Formula, Case, Functional, Remark, Relative phase energy E − E(rutile) [meV per formula unit]
"TiO2 (brookite, 8 f.u.) with In-for-Ti substitution (×2) and O vacancy (×1)", "most stable of the configurations tested, unstressed", r2SCAN+rVV10, this method missed its lab check; these methods wrongly put other TiO2 phases below rutile; the brookite cell's phonons weren't tested, 37.8
anatase-type TiO2 containing 2 interstitial Li and 2 Ti-site La for every 8 formula units, "most stable of the configurations tested, unstressed", PBEsol, the same calculation in r2SCAN+rVV10 missed its lab check; the anatase cell is partly reconstructed; these methods wrongly put other TiO2 phases below rutile, -163.9
anatase TiO2 co-doped with 2 Ga on Ti and 2 Cl on O sites per 8 formula units, "most stable of the configurations tested, unstressed", HSE06 on r2SCAN+rVV10 geometries, the same calculation in r2SCAN+rVV10 missed its lab check; the anatase cell is probably only metastable; these methods wrongly put other TiO2 phases below rutile, -65.2
anatase TiO2:Ce (1 Ce_Ti per 8 f.u.), at zero stress, PBEsol, the same calculation in r2SCAN+rVV10 missed its lab check; these methods wrongly put other TiO2 phases below rutile, -58.7
"anatase TiO2:Bi (2 Bi replacing Ti, 1 O vacancy, 12-formula-unit cell)", "most stable of the configurations tested, unstressed", PBEsol, the same calculation in r2SCAN+rVV10 missed its lab check; the rutile cell is partly reconstructed; the rutile cell can't hold a distortion that may lower it; the anatase cell is partly reconstructed; these methods wrongly put other TiO2 phases below rutile, -93.5
anatase TiO2 with 1 Ge for Ti in 16 formula units, stress-free, r2SCAN+rVV10, this method missed its lab check; these methods wrongly put other TiO2 phases below rutile, 9.5
TiO2 in the α-PbO2 structure with 1 Ti replaced by Ba and 1 oxygen vacancy in a cell of 16 formula units, "most stable of the configurations tested, unstressed", PBEsol, the same calculation in r2SCAN+rVV10 missed its lab check; the rutile cell is partly reconstructed; the rutile cell can't hold a distortion that may lower it; the α-PbO2-type cell is partly reconstructed; these methods wrongly put other TiO2 phases below rutile; the α-PbO2-type cell's phonons weren't tested, -37.5
"TiO2 (anatase, 8 f.u.) with Ti partially replaced by 1 Be and 2 Ta", "most stable of the configurations tested, unstressed", LDA, the same calculation in r2SCAN+rVV10 missed its lab check; the rutile cell is partly reconstructed; these methods wrongly put other TiO2 phases below rutile, 47.7